First-principles data

* half-Heusler HfPtSn, temperature: 300, grain: 20: r2SCAN+rVV10 maximum directional lattice thermal conductivity at 300 K from the Boltzmann transport equation with r2SCAN 18.42 W/(m·K), direction-averaged phonon thermal conductivity of the isotopically pure crystal at 300 K from the Boltzmann transport equation with r2SCAN 19.06 W/(m·K), relative weight of four-phonon processes in the scattering of heat-conducting phonons at 300 K (r2SCAN Boltzmann transport) 6.0 %, phonon MFP at 50% of cumulative κ_L at 300 K from the Boltzmann transport equation with r2SCAN 52.9 nm, r2SCAN phonon thermal conductivity in the a direction at 300 K from Boltzmann transport theory 18.42 W/(m·K), lattice thermal cond. κ_latt ∥ b (T = 300 K, r2SCAN, Boltzmann eq.) 18.42 W/(m·K) [experimental value: thermal conductivity 14.9 W/(m K) (half-Heusler, 298 K)]
* NaGaSi2O6 clinopyroxene: r2SCAN maximum directional lattice thermal conductivity at 300 K from the Boltzmann transport equation with r2SCAN 9.59 W/(m·K)
* InSiSe3 (space group R-3, No. 148), temperature: 300: r2SCAN+rVV10 maximum directional lattice thermal conductivity at 300 K from the Boltzmann transport equation with r2SCAN 4.26 W/(m·K), direction-averaged phonon thermal conductivity of the isotopically pure crystal at 300 K from the Boltzmann transport equation with r2SCAN 3.33 W/(m·K), relative weight of four-phonon processes in the scattering of heat-conducting phonons at 300 K (r2SCAN Boltzmann transport) 5.0 %, phonon MFP at 50% of cumulative κ_L at 300 K from the Boltzmann transport equation with r2SCAN 51.3 nm, r2SCAN phonon thermal conductivity in the a direction at 300 K from Boltzmann transport theory 4.26 W/(m·K), lattice thermal cond. κ_latt ∥ b (T = 300 K, r2SCAN, Boltzmann eq.) 4.26 W/(m·K)
* ZnIn3AsSe4 (space group P1, No. 1): r2SCAN+rVV10 maximum directional lattice thermal conductivity at 300 K from the Boltzmann transport equation with r2SCAN 5.21 W/(m·K)
* defect chalcopyrite ZnAl2Te4: r2SCAN maximum directional lattice thermal conductivity at 300 K from the Boltzmann transport equation with r2SCAN 6.58 W/(m·K)
* MgHg2ZnS4 (space group I-4): r2SCAN+rVV10 maximum directional lattice thermal conductivity at 300 K from the Boltzmann transport equation with r2SCAN 0.87 W/(m·K)
* CuGaSeS (space group I2_12_12_1, No. 24): r2SCAN maximum directional lattice thermal conductivity at 300 K from the Boltzmann transport equation with r2SCAN 7.28 W/(m·K)
* YAgTe2 (space group P-42_1m, No. 113): r2SCAN+rVV10 maximum directional lattice thermal conductivity at 300 K from the Boltzmann transport equation with r2SCAN 1.14 W/(m·K)
* Ho2CdS4 (space group Fd-3m): r2SCAN+rVV10 maximum directional lattice thermal conductivity at 300 K from the Boltzmann transport equation with r2SCAN 5.98 W/(m·K)
* C5N4 (space group I-4), temperature: 300: r2SCAN maximum directional lattice thermal conductivity at 300 K from the Boltzmann transport equation with r2SCAN 467.70 W/(m·K), direction-averaged phonon thermal conductivity of the isotopically pure crystal at 300 K from the Boltzmann transport equation with r2SCAN 470.29 W/(m·K), relative weight of four-phonon processes in the scattering of heat-conducting phonons at 300 K (r2SCAN Boltzmann transport) 0.0 %, phonon MFP at 50% of cumulative κ_L at 300 K from the Boltzmann transport equation with r2SCAN 425.8 nm, r2SCAN phonon thermal conductivity in the a direction at 300 K from Boltzmann transport theory 460.31 W/(m·K), lattice thermal cond. κ_latt ∥ b (T = 300 K, r2SCAN, Boltzmann eq.) 460.31 W/(m·K)
* Mg2GaSbO6 (space group R3, No. 146), temperature: 300: r2SCAN maximum directional lattice thermal conductivity at 300 K from the Boltzmann transport equation with r2SCAN 11.30 W/(m·K), direction-averaged phonon thermal conductivity of the isotopically pure crystal at 300 K from the Boltzmann transport equation with r2SCAN 11.07 W/(m·K), relative weight of four-phonon processes in the scattering of heat-conducting phonons at 300 K (r2SCAN Boltzmann transport) 3.4 %, phonon MFP at 50% of cumulative κ_L at 300 K from the Boltzmann transport equation with r2SCAN 65.4 nm, r2SCAN phonon thermal conductivity in the a direction at 300 K from Boltzmann transport theory 11.30 W/(m·K), lattice thermal cond. κ_latt ∥ b (T = 300 K, r2SCAN, Boltzmann eq.) 11.30 W/(m·K)
* BeCdGe2As4 (space group I-4, No. 82): r2SCAN maximum directional lattice thermal conductivity at 300 K from the Boltzmann transport equation with r2SCAN 15.25 W/(m·K)
* La2CuInSe5 (space group Pnma): r2SCAN maximum directional lattice thermal conductivity at 300 K from the Boltzmann transport equation with r2SCAN 1.37 W/(m·K)
* ordered MgSiAs0.5P1.5 (space group C2, No. 5): r2SCAN maximum directional lattice thermal conductivity at 300 K from the Boltzmann transport equation with r2SCAN 22.32 W/(m·K)
* Ga2SbSe4 (space group P4/nnc, No. 126): r2SCAN+rVV10 maximum directional lattice thermal conductivity at 300 K from the Boltzmann transport equation with r2SCAN 3.86 W/(m·K)
* Zn3Al2S6 (space group R3, No. 146): r2SCAN maximum directional lattice thermal conductivity at 300 K from the Boltzmann transport equation with r2SCAN 11.44 W/(m·K)
* chalcopyrite MgSiAs2: r2SCAN+rVV10 maximum directional lattice thermal conductivity at 300 K from the Boltzmann transport equation with r2SCAN 19.88 W/(m·K)
* ordered Mg0.8Zn0.2S (space group R3m, No. 160): r2SCAN+rVV10 maximum directional lattice thermal conductivity at 300 K from the Boltzmann transport equation with r2SCAN 20.36 W/(m·K)
* chalcopyrite MgSnP2: r2SCAN maximum directional lattice thermal conductivity at 300 K from the Boltzmann transport equation with r2SCAN 21.48 W/(m·K)
* ErZnAsO (space group P4/nmm, No. 129): r2SCAN+rVV10 maximum directional lattice thermal conductivity at 300 K from the Boltzmann transport equation with r2SCAN 7.61 W/(m·K), relative increase in κ_ph at T = 300 K with all elements monoisotopic (r²SCAN including dispersion forces) 0.73 %
* La3InTe6 (space group Cmc21): r2SCAN+rVV10 maximum directional lattice thermal conductivity at 300 K from the Boltzmann transport equation with r2SCAN 1.62 W/(m·K)
* Mg2ZnO3 (space group Immm, No. 71), temperature: 300: r2SCAN maximum directional lattice thermal conductivity at 300 K from the Boltzmann transport equation with r2SCAN 19.74 W/(m·K), direction-averaged phonon thermal conductivity of the isotopically pure crystal at 300 K from the Boltzmann transport equation with r2SCAN 17.77 W/(m·K), relative weight of four-phonon processes in the scattering of heat-conducting phonons at 300 K (r2SCAN Boltzmann transport) 10.4 %, phonon MFP at 50% of cumulative κ_L at 300 K from the Boltzmann transport equation with r2SCAN 228.5 nm, r2SCAN phonon thermal conductivity in the a direction at 300 K from Boltzmann transport theory 19.74 W/(m·K), lattice thermal cond. κ_latt ∥ b (T = 300 K, r2SCAN, Boltzmann eq.) 16.49 W/(m·K)
* KPd2O3 (space group R-3m, No. 166): r2SCAN maximum directional lattice thermal conductivity at 300 K from the Boltzmann transport equation with r2SCAN 11.20 W/(m·K)
* PbSnTe2 (space group R-3m, No. 166): r2SCAN+rVV10 maximum directional lattice thermal conductivity at 300 K from the Boltzmann transport equation with r2SCAN 1.13 W/(m·K)
* high-temperature BaGeO3: r2SCAN maximum directional lattice thermal conductivity at 300 K from the Boltzmann transport equation with r2SCAN 1.96 W/(m·K)
* ZnIn2SnP4 (space group I-42m, No. 121): r2SCAN maximum directional lattice thermal conductivity at 300 K from the Boltzmann transport equation with r2SCAN 38.65 W/(m·K)
* Ag2MgSiTe4 (space group I-4), temperature: 300: r2SCAN+rVV10 maximum directional lattice thermal conductivity at 300 K from the Boltzmann transport equation with r2SCAN 0.86 W/(m·K), direction-averaged phonon thermal conductivity of the isotopically pure crystal at 300 K from the Boltzmann transport equation with r2SCAN 0.84 W/(m·K), relative weight of four-phonon processes in the scattering of heat-conducting phonons at 300 K (r2SCAN Boltzmann transport) 25.4 %, phonon MFP at 50% of cumulative κ_L at 300 K from the Boltzmann transport equation with r2SCAN 30.2 nm, r2SCAN phonon thermal conductivity in the a direction at 300 K from Boltzmann transport theory 0.86 W/(m·K), lattice thermal cond. κ_latt ∥ b (T = 300 K, r2SCAN, Boltzmann eq.) 0.86 W/(m·K)
* Y2ZrO5 (space group P21/c), temperature: 300: r2SCAN maximum directional lattice thermal conductivity at 300 K from the Boltzmann transport equation with r2SCAN 2.13 W/(m·K), direction-averaged phonon thermal conductivity of the isotopically pure crystal at 300 K from the Boltzmann transport equation with r2SCAN 1.80 W/(m·K), relative weight of four-phonon processes in the scattering of heat-conducting phonons at 300 K (r2SCAN Boltzmann transport) 14.8 %, phonon MFP at 50% of cumulative κ_L at 300 K from the Boltzmann transport equation with r2SCAN 10.6 nm, r2SCAN phonon thermal conductivity in the a direction at 300 K from Boltzmann transport theory 1.74 W/(m·K), lattice thermal cond. κ_latt ∥ b (T = 300 K, r2SCAN, Boltzmann eq.) 2.13 W/(m·K)
* Ga4GeSb2Se (space group I-4), temperature: 300: r2SCAN+rVV10 maximum directional lattice thermal conductivity at 300 K from the Boltzmann transport equation with r2SCAN 11.08 W/(m·K), direction-averaged phonon thermal conductivity of the isotopically pure crystal at 300 K from the Boltzmann transport equation with r2SCAN 10.72 W/(m·K), relative weight of four-phonon processes in the scattering of heat-conducting phonons at 300 K (r2SCAN Boltzmann transport) 10.0 %, phonon MFP at 50% of cumulative κ_L at 300 K from the Boltzmann transport equation with r2SCAN 115.1 nm, r2SCAN phonon thermal conductivity in the a direction at 300 K from Boltzmann transport theory 11.08 W/(m·K), lattice thermal cond. κ_latt ∥ b (T = 300 K, r2SCAN, Boltzmann eq.) 11.08 W/(m·K)
* stannite Cu2BeSnS4: r2SCAN+rVV10 maximum directional lattice thermal conductivity at 300 K from the Boltzmann transport equation with r2SCAN 8.04 W/(m·K)
* zinc-blende BePo: r2SCAN maximum directional lattice thermal conductivity at 300 K from the Boltzmann transport equation with r2SCAN 48.78 W/(m·K)
* AlGeP (space group R3m, No. 160): r2SCAN maximum directional lattice thermal conductivity at 300 K from the Boltzmann transport equation with r2SCAN 54.81 W/(m·K)